{"formula": "orthorhombic Ta2Co2AlAs", "sg": "Ama2, no. 40", "xc": "DFT (r2SCAN)", "directional harmonic mean hole mass ⟨1/mh*⟩⁻¹ [m_0]": 0.551, "energy relative to the ordered I-42d structure [meV/atom]": 7.137}